{"formula": "Ca₅Ge₃", "sg": "I4/mcm", "case": "Sb_Ge defect (8-fold site), sublattice concentration 1/12", "xc": "AM05", "remark": "doubtful: it includes the strain energy of another functional's geometry", "energy of substitution [eV]": -1.34}
{"formula": "antimony selenoiodide", "sg": "P2₁/c", "case": "Te_I defect, sublattice concentration 1/12", "xc": "SevenNet-0+D3(BJ) (machine-learned potential)", "energy of substitution [eV]": 1.11}
{"formula": "cubic barium disilicide", "case": "Re_Si defect, sublattice concentration 1/16", "xc": "vdW-DF2", "remark": "doubtful: it includes the strain energy of another functional's geometry", "energy of substitution [eV]": 1.12}
{"formula": "Pb₂ZrNbO₆", "sg": "R3m", "case": "Bi_Pb defect (site 1 of 2), sublattice concentration 1/8", "xc": "PET-OMAD-S (machine-learned potential)", "energy of substitution [eV]": 1.12}
{"formula": "HgZn₃SeTe₃", "sg": "Amm2", "case": "Ga_Zn defect (next to 1 Se and 3 Te), sublattice concentration 1/12", "xc": "SG4", "remark": "doubtful: it includes the strain energy of another functional's geometry", "energy of substitution [eV]": 0.76}
{"formula": "Cu₁₁Sb₃", "sg": "Pm", "case": "Co_Cu defect (site 6 of 6), sublattice concentration 1/22", "xc": "r2SCAN meta-GGA", "energy of substitution [eV]": 0.51}
{"formula": "AlB2-type scandium diboride", "sg": "P6/mmm", "case": "P_B defect, sublattice concentration 1/16", "xc": "r2SCAN meta-GGA", "energy of substitution [eV]": -0.24}
{"formula": "Ba3LaTa2O9", "sg": "P-3m1", "case": "Sb substituting for Ta, 1 in 6", "xc": "r2SCAN meta-GGA", "remark": "doubtful", "energy of substitution [eV]": 3.07}
{"formula": "Y3BiO3", "sg": "P-1", "case": "Se substituting for O (site 3 of 3), 1 in 12", "xc": "HSE06 hybrid DFT", "remark": "doubtful: it includes the strain energy of another functional's geometry", "energy of substitution [eV]": 3.48}
{"formula": "W₄MoGe₅Si₅", "sg": "P1", "case": "As_Ge defect (next to 2 Ge, 3 Si and 5 W), sublattice concentration 1/10", "xc": "r2SCAN meta-GGA", "energy of substitution [eV]": 0.40}
{"formula": "V₂Pd₈As", "sg": "P1̄", "case": "Au_Pd defect (next to 1 As), sublattice concentration 1/24", "xc": "rev-vdW-DF2", "remark": "doubtful: it includes the strain energy of another functional's geometry", "energy of substitution [eV]": 0.43}
{"formula": "GaBPSb", "sg": "P3m1", "case": "Sn_P defect, sublattice concentration 1/9", "xc": "r2SCAN meta-GGA", "remark": "doubtful", "energy of substitution [eV]": 2.23}
{"formula": "scandium dioxide", "sg": "C2/m", "case": "Se_O defect (next to 4 Sc), sublattice concentration 1/16", "xc": "r2SCAN+D3(BJ)-ATM", "energy of substitution [eV]": 6.61}
{"formula": "WC-type niobium mononitride", "case": "Fe_Nb defect, sublattice concentration 1/18", "xc": "HSE06 hybrid DFT", "energy of substitution [eV]": 2.89}
{"formula": "ZrCo6Ge6", "sg": "Immm", "case": "As substituting for Ge (site 3 of 3), 1 in 12", "xc": "r2SCAN meta-GGA", "energy of substitution [eV]": 0.05}
{"formula": "ScMn₃Ni₈", "sg": "P3m1", "case": "Cu_Ni defect (site 1 of 4), sublattice concentration 1/24", "xc": "DFT (PBEsol)", "energy of substitution [eV]": 0.31}
{"formula": "YRuGa₅", "sg": "P4/mmm", "case": "Co_Ru defect, sublattice concentration 1/4", "xc": "r2SCAN-L", "remark": "doubtful: it includes the strain energy of another functional's geometry", "energy of substitution [eV]": 0.21}
{"formula": "sillimanite (Al₂SiO₅)", "case": "Fe_Al defect (6-fold site), sublattice concentration 1/8", "xc": "DFT (PBEsol)", "energy of substitution [eV]": 5.23}
{"formula": "SrCu₂O₄", "sg": "I4₁/a", "case": "Se_O defect, sublattice concentration 1/16", "xc": "SCAN+rVV10", "remark": "doubtful: it includes the strain energy of another functional's geometry", "energy of substitution [eV]": 3.05}
{"formula": "SrAg2Al2", "sg": "Cmme", "case": "Sn substituting for Al (4-fold site), 1 in 12", "xc": "HSE06 hybrid DFT", "energy of substitution [eV]": -0.30}
{"formula": "SrTa₄O₁₁", "sg": "P6₃22", "case": "Zr_Ta defect (site 2 of 2), sublattice concentration 1/8", "xc": "HSE06 hybrid DFT", "remark": "doubtful", "energy of substitution [eV]": 1.38}
{"formula": "ZnGaNO", "sg": "Pca2₁", "case": "P_N defect, sublattice concentration 1/8", "xc": "PET-OMat-S (machine-learned potential)", "energy of substitution [eV]": 1.46}
{"formula": "Zr₂PtAu₃", "sg": "P4mm", "case": "Mo_Zr defect (next to 6 Au and 4 Pt), sublattice concentration 1/8", "xc": "mBEEF", "remark": "doubtful: it includes the strain energy of another functional's geometry", "energy of substitution [eV]": 3.41}
{"formula": "Mo₃SnS₆Se₂", "sg": "P3m1", "case": "N_S defect (site 2 of 6), sublattice concentration 1/18", "xc": "DFT-LDA", "remark": "doubtful: it includes the strain energy of another functional's geometry", "energy of substitution [eV]": 1.53}